According to r2SCAN+rVV10//rev-vdW-DF2, the surface reaction SiClF₂_ads → SiClF_ads + F_ads on C54-type TiSi₂(131) terminated by both Si and Ti atoms (axis convention a < b < c) (remark: not checked against measurements) has a reaction energy at infinite separation of the adsorbed species of -0.43 eV.

At the r2SCAN+rVV10//rev-vdW-DF2 level, the reaction Ir(CF3C(O)CC(CF3)O)* → Ir* + CF3C(O)CC(CF3)O* on Ir(211) (remark: this method puts whole depositions too far uphill) shows a reaction energy at infinite separation of the adsorbed species of -0.06 eV.

According to rev-vdW-DF2//r2SCAN+rVV10, the reaction SiMe3(OMe) → SiMe3* + OMe* (SiMe3(OMe) = methoxytrimethylsilane) on bare Ru(0001) (1.01 nm² cell) (remark: not checked against measurements) has an E(adsorbed products) − E(separated reactants), with the surface annealed of -1.00 eV.

At the optB88-vdW//rev-vdW-DF2 level, the reaction Ta(HN(CH3)2)(N(CH3)2)3(NH)* → Ta(N(CH3)2)3(NH)* + HN(CH3)2* on N-terminated ε-TaN(10-11) (remark: this method puts whole depositions too far uphill) shows a reaction energy at infinite separation of the adsorbed species of -2.27 eV.

At the r2SCAN+rVV10//rev-vdW-DF2 level, Mo(PF)F(a) → MoF(a) + PF(a) on the molybdenum (110) surface (remark: this method puts whole depositions too far uphill) shows a reaction energy at infinite separation of the adsorbed species of 0.14 eV.

According to PBE0-D3(BJ) on r2SCAN+rVV10 geometries, the reaction Si-O + NH3 → Si-NH2 + H-O of one molecule with one Si-O bond in borophosphosilicate glass with three B and two P to 14 Si (modelled as Si28B6P4O75) (mean over 3 typical bonds) (remark: the same calculation in r2SCAN+rVV10 missed its lab check on reaction energies; the glass is a bond-switching model) has a reaction energy relative to the gas-phase molecule and the pristine glass (negative = exothermic) of 0.79 eV.

According to HSE06-D3(BJ)//r2SCAN+rVV10, the reaction N-H* + Ru(EtCp)(dmpd) → N-Ru(dmpd)* + EtCpH (Ru(EtCp)(dmpd) = (2,4-dimethylpentadienyl)(ethylcyclopentadienyl)ruthenium) at a full inhibitor layer of acetic acid (bound by AcOH + NH2* → C2H3O2* + NH3; 4.3 per nm²), less one molecule per cell, on amorphous Si3N4 with 4.3 NH2 and 4.3 NH per nm² (1.16 nm² cell) (remark: not checked against measurements; its edge-sharing tetrahedra may be unusually reactive; one patch of a glass that a learned potential made; the slab has a lower form) has an energy of the separated products relative to the separated reactants of 1.83 eV.

According to rev-vdW-DF2//r2SCAN+rVV10, the reaction O-H* + AlMe2(OiPr) → O-AlMe(OiPr)* + CH4 (AlMe2(OiPr) = isopropoxodimethylaluminium) at a full inhibitor layer of aniline (bound by aniline + OH* → C6H6N* + H2O; 4.5 per nm²), less one molecule per cell, on amorphous Al₂O₃ with 7.2 OH/nm² (simulation cell cross-section 1.11 nm²) (remark: not checked against measurements; one patch of a glass that a learned potential made; other bonds change too; the slab has a lower form) has a ΔE, separated reactants → adsorbed products of -1.05 eV and an energy of the separated products relative to the separated reactants of -2.17 eV.

According to optB88-vdW//r2SCAN+rVV10, the reaction OH* + PhPO3H2 → C6H6O3P* + H2O (PhPO3H2 = phenylphosphonic acid) on amorphous SiO₂ with 4.1 OH/nm² (simulation cell cross-section 1.45 nm²) (remark: not checked against measurements; one patch of a glass that a learned potential made; the slab has a lower form) has a ΔE, separated reactants → adsorbed products of -1.42 eV, an energy of the separated products relative to the separated reactants of -0.76 eV, an E(separated products) − E(separated reactants), with the surface annealed of -1.00 eV and a product desorption energy of 0.66 eV.

According to r2SCAN+rVV10//rev-vdW-DF2, the surface reaction Rh(CH₂CHCH₂)(CO)₂(ads) + H(ads) → Rh(CO)₂(ads) + CH₃CHCH₂(ads) on Al/Rh-terminated RhAl(110) (remark: this method puts whole depositions too far uphill) has a reaction energy at infinite separation of the adsorbed species of -0.12 eV.

At the RPBE//rev-vdW-DF2 level, *CH₃CH₂CH₂ → *CH₃CH₂CH + *H on t-MoSi₂(112) (tetragonal phase, Si-terminated) (remark: not checked against measurements) shows a reaction energy at infinite separation of the adsorbed species of 0.50 eV.

According to rev-vdW-DF2, C₂H₅_ad → CH₃CH_ad + H_ad on IrSi (011) (Si-terminated, axes b < a < c) (remark: not checked against measurements) has a reaction energy at infinite separation of the adsorbed species of 0.50 eV.